Simulation summary

We ran MACE-MPA-0 (machine-learned potential) on HfTa₂CN₂ in I4mm, No. 107 (remark: without LO-TO splitting) and found that its ω_max(Γ) is 606 cm-1. We ran r2SCAN on Ta₂Co in I4/mcm, No. 140 (remark: without LO-TO splitting) and found that its ω_max(Γ) is 327 cm-1.